the reaction Mo(CH2CHCHCH2)3(g) + 5 NH3(g) → Mo(s) + 5 HCN(g) + 7 CH4(g) / CCSD(T) with measured sublimation enthalpies / enthalpy change of the reaction at 298 K: 0.00 eV
reaction Rh(acac)(cod)(g) + 1/2 CH3OH(g) → Rh(s) + cod(g) + Hacac(g) + 1/2 HCHO(g), Hacac: acetylacetone (enol), acac: acetylacetonate, cod: 1,5-cyclooctadiene / CCSD(T) with measured sublimation enthalpies / enthalpy change of the reaction at 298 K: 0.44 eV
reaction Co(iPr-amd)2(g) + 7/18 (CH3)2NNH2(g) → Co(s) + 17/9 HiPr-amd(g) + 7/18 CH3NCH2(g) + 5/18 CH3CN(g) + 1/3 HCN(g), HiPr-amd: N,N'-diisopropylacetamidine, iPr-amd: N,N'-diisopropylacetamidinate / ωB97M-V with measured sublimation enthalpies (remark: this method missed its lab check) / enthalpy change of the reaction at 298 K: -0.36 eV
reaction MoOCl4(g) + 7/3 SiH3CH3(g) → MoSi2(s) + 1/3 SiCl3CH3(g) + CO(g) + 3 H2(g) + CH4(g) + 3 HCl(g) / ωB97M-V with measured sublimation enthalpies and rev-vdW-DF2's formation energy of the solid (remark: this method missed its lab check) / enthalpy change of the reaction at 298 K: -2.02 eV
the reaction WOF4(g) + 3 HCOOH(g) → W(s) + 3 CO2(g) + H2O(g) + 4 HF(g) / ωB97M(2) with measured sublimation enthalpies (remark: the same calculation in ωB97M-V missed its lab check) / enthalpy change of the reaction at 298 K: 1.42 eV
the reaction 3 Cu(P(CH3)3)Cp(g) + 3/2 [Al(CH3)2Cl]2(g) → Cu3Al(s) + Al(CH3)2Cp(g) + AlCl3(g) + 2 CpH(g) + 3 P(CH3)3(g) + 2 C2H4(g) + H2(g) / ωB97M(2) with measured sublimation enthalpies and rev-vdW-DF2's formation energy of the solid (remark: the same calculation in ωB97M-V missed its lab check) / enthalpy change of the reaction at 298 K: 4.38 eV
the reaction 5 MoH2Cp2(g) + 3/2 Si2Cl6(g) + 29/2 H2(g) → Mo5Si3(s) + 5 CpH(g) + 25/2 C2H4(g) + 9 HCl(g) / ωB97M-V with measured sublimation enthalpies and rev-vdW-DF2's formation energy of the solid (remark: this method missed its lab check) / enthalpy change of the reaction at 298 K: 1.27 eV
reaction Cu(hfac)2(g) + 2 Al(C2H5)3(g) → CuAl2(s) + 3/2 CF3CHCHC(CF3)O(g) + 6 C2H4(g) + 5/2 CO(g) + H2(g) + 3 HF(g), hfac: hexafluoroacetylacetonate / ωB97M(2) with measured sublimation enthalpies and rev-vdW-DF2's formation energy of the solid (remark: the same calculation in ωB97M-V missed its lab check) / enthalpy change of the reaction at 298 K: 4.06 eV
the reaction Ru(cod)(CO)3(g) + 9/16 chd(g) → Ru(s) + 0.9062 cod(g) + 15/16 C6H6(g) + 3/2 CO2(g), chd: 1,3-cyclohexadiene, cod: 1,5-cyclooctadiene / ωB97M(2) with measured sublimation enthalpies (remark: the same calculation in ωB97M-V missed its lab check) / enthalpy change of the reaction at 298 K: -0.65 eV
reaction 13 Al(CH3CH(CH2)CH3)3(g) + 9 Cu(P(CH3)3)Cp(g) → Cu9Al4(s) + 9 Al(CH3CH(CH2)CH3)2Cp(g) + 21 CH3C(CH2)CH3(g) + 9 P(CH3)3(g) + 21/2 H2(g) / ωB97M-V with measured sublimation enthalpies and rev-vdW-DF2's formation energy of the solid (remark: this method missed its lab check) / enthalpy change of the reaction at 298 K: 6.15 eV
reaction Ni(tmeda)Cl2(g) + HCHO(g) → Ni(s) + tmeda(g) + CO(g) + 2 HCl(g), tmeda: tetramethylethylenediamine / ωB97M-V with measured sublimation enthalpies (remark: this method missed its lab check) / enthalpy change of the reaction at 298 K: 1.18 eV
the reaction TiCpCl3(g) + 3 SiH3Cl(g) → TiSi2(s) + CpH(g) + SiCl2(g) + 2 H2(g) + 4 HCl(g) / ωB97M(2) with measured sublimation enthalpies and rev-vdW-DF2's formation energy of the solid (remark: the same calculation in ωB97M-V missed its lab check) / enthalpy change of the reaction at 298 K: 4.62 eV
reaction Ir(C2H4)2Cp(g) + 5/6 chd(g) → Ir(s) + 25/18 C6H6(g) + 17/6 C2H4(g), chd: 1,3-cyclohexadiene / ωB97M(2) with measured sublimation enthalpies (remark: the same calculation in ωB97M-V missed its lab check) / enthalpy change of the reaction at 298 K: 0.21 eV
overall reaction PtF6(g) + 3 CH3CH2OH(g) → Pt(s) + 3 CH3CHO(g) + 6 HF(g) / ωB97M(2) with measured sublimation enthalpies (remark: the same calculation in ωB97M-V missed its lab check) / enthalpy change of the reaction at 298 K: -8.54 eV
reaction 5 Ti(N(CH3)2)2Cl2(g) + 19 SiH2Cl2(g) → Ti5Si3(s) + 16 SiHCl3(g) + 10 CH3NCH2(g) + 16 H2(g) / ωB97M(2) with measured sublimation enthalpies and rev-vdW-DF2's formation energy of the solid (remark: the same calculation in ωB97M-V missed its lab check) / enthalpy change of the reaction at 298 K: 12.20 eV